1. As$_{2}$LaSb (space group Cm, No. 8): r²SCAN+rVV10 number of 5d electrons per lanthanum atom in filled states 2.0, number of 4f electrons per lanthanum atom in filled states 0.2, occupied La 4f band centre relative to E$_{F}$ -1.57 eV, number of 5s electrons per antimony atom in filled states 1.6, occupied Sb 5s band centre relative to E$_{F}$ -9.62 eV, number of 5p electrons per antimony atom in filled states 2.9
2. MgSb$_{3}$ (space group Pmm2, No. 25): r²SCAN+rVV10 wavelength of the dip in R(λ) 420 nm, R at the reflectance dip 52 %
3. Li2AgI3 (space group Cc): r²SCAN+rVV10 formation energy from the elements -1.0 eV atom⁻¹
4. I$_{6}$Na$_{3}$Pr (space group C2, No. 5): HSE06 hybrid DFT (remark: 4f levels left out) theoretical smallest direct band-gap energy E$_{g}$,dir 4.15 eV, theoretical SOC-corrected band gap 3.72 eV, theoretical spin-orbit-corrected direct band-gap energy 3.97 eV